Simulation summary

BEEF-vdW run on niobium digermanide (I4/mmm) finished: ΔHf = -0.23 eV per atom; vs lab value: NbGe2 (P6222): formation enthalpy -20.8 kcal/mol, or -0.301 eV/atom (298 K)
r²SCAN run on Y2Ag3AuIn2 (P-4m2) finished: ΔHf = -0.52 eV per atom
HSE run on Ca2Co3Au (R-3m) finished: ΔHf = -0.23 eV per atom
vdW-DF-cx run on WHfMo2S8 (P-6m2) finished: ΔHf = -1.15 eV per atom
r²SCAN run on MgIn2GeO6 (R-3) finished: ΔHf = -2.05 eV per atom
GGA-PBEsol run on SrCa2NP (P4/mmm) finished: ΔHf = -1.02 eV per atom
r²SCAN run on Na2In3Br5 (C2/m) finished: ΔHf = -1.23 eV per atom
DFT-LDA run on CsMgBeF5 (P1) (remark: doubtful: it includes the strain energy of another functional's geometry) finished: ΔHf = -3.35 eV per atom
SG4 run on Zn2Ge2Bi3As (C2) finished: ΔHf = 0.15 eV per atom
HSE run on Ba4LiZn (P4/mmm) finished: ΔHf = -0.05 eV per atom
DFT-LDA run on LaTi2SnC (P4/mmm) (remark: doubtful: it includes the strain energy of another functional's geometry) finished: ΔHf = -0.22 eV per atom
r²SCAN run on ZnAg3 (Pm-3m) finished: ΔHf = -0.01 eV per atom